First-principles data

Compound & Space group & Case & Theory & Remark & Result & expt. \\
\hline
WZ aluminium arsenide & - & (10$\bar{1}$0)-oriented surface, 14.0 Å thick film & PBE+D3(BJ) & - & electron affinity 3.69 eV & AlAs (F-43m): electron affinity = 3.5 eV (approximate value) \\
YNbSe$_4$ & P2/m & Mo-for-Nb substitution, substitution level 1/4 & optB88-vdW & - & density of states within about 0.4 eV of the Fermi level 0.352 states/eV per atom & - \\
orthorhombic palladium monosilicide & - & - & DFT-PBE & doubtful: it includes the strain energy of another functional's geometry & formation energy -0.53 eV per atom & formation enthalpy = -57.8 kJ/mol \\
PbCdTe$_2$ & R$\bar{3}$m & neutral antisite Pb on the Te sublattice, 28 atoms per supercell, pure elements as reference & DFT (r2SCAN) & - & formation energy 1.87 eV & - \\
La$_2$ScLuO$_6$ & Pm & - & DFT-PBE & - & lattice constant a 6.136 Å; lattice constant b 3.876 Å; lattice constant c 6.205 Å; density 6.712 g/cm³; mean distance to the nearest neighbour 2.185 Å; mean distance from Sc to its 4 nearest neighbours 2.033 Å & - \\
ZrSn$_2$S$_6$ & - & Sb-for-Sn substitution in a sheet, substitution level 1/6 & hybrid DFT (HSE06) & - & computed widest gap near the Fermi level 0.765 eV; computed gap between filled and empty levels 0.341 eV; largest spin moment on one atom 0.152 μB & - \\
TaWS$_4$ & Cm & neutral missing S atom (site 1 of 4), 36 atoms per supercell, pure elements as reference & PET-OMAD-S (machine-learned potential) & doubtful: it includes the strain energy of another functional's geometry & formation energy 3.49 eV & - \\
LaBi2FeO6 & R3 & Cd substituting for Bi (6-fold site), 1 in 6 & DFT-PBE & doubtful: the result may owe much to the strain of another method's geometry & net spin moment of the cell 12 μB & - \\
molybdenum diphosphide & C2/m & (100)-oriented surface, 7.4 Å thick film & PET-OMAD-S (machine-learned potential) & - & surface energy 1.72 J/m² & - \\
TaWS2Se2 & P3m1 & neutral Ta vacancy, 24-atom cell & r2SCAN+D3(BJ) & - & density of states within about 0.4 eV of the Fermi level 0.240 states/eV per atom & - \\
CoNiGeSi & Pmn21 & Ga substituting for Co, 25% Ga & r2SCAN+rVV10 & - & density of states within about 0.4 eV of the Fermi level 0.332 states/eV per atom & - \\
NbMoS$_4$ & Cm & two-dimensional crystal, 2-layer stack & DFT (r2SCAN) & - & density of states within about 0.2 eV of the Fermi level 0.453 states/eV per atom & - \\
W3MoSe8 & Pmm2 & Cl substituting for Se (site 2 of 4), 1 in 16 & r2SCANh & doubtful: the moment doesn't fit the electron count, so bands are partly filled on this k-mesh & computed widest gap near the Fermi level 0.786 eV; computed gap between filled and empty levels 0.000 eV; net spin moment of the cell 0.500 μB; largest spin moment on one atom 0.190 μB & - \\
BaSrTiZrO6 & F-43m & Bi substituting for Ti, 1 in 4 & SevenNet-l3i5 (machine-learned potential) & - & substitution energy 7.30 eV & - \\
chalcopyrite CuInS2 & I-42d & (110) surface, 3.9 Å film & DFT (r2SCAN) & - & computed smallest direct gap 1.616 eV & bulk CuInS2 (chalcopyrite, I-42d): band gap = 1.5 eV (298 K) \\
MgSnAs$_2$ & R3m & - & DFT-PBE & - & formation energy -0.26 eV per atom & - \\